Simulation summary

formula & space group & method & remark & bulk over shear modulus & longitudinal sound speed [km/s] & transverse sound speed [km/s] & mean sound speed [km/s] & Debye temperature [K] & minimum lattice thermal conductivity [W/(m K)] \\
\hline
monoclinic NaH$_{2}$PO$_{4}$ & #14 & r2SCAN & - & 1.80 & 5.14 & 2.90 & 3.23 & 441 & 1.3 \\
orthorhombic CaPdZn$_{2}$Si & #44 & r2SCAN & metallic, and in good metals electrons carry most of the heat & 3.06 & 4.60 & 2.19 & 2.47 & 281 & 0.73 \\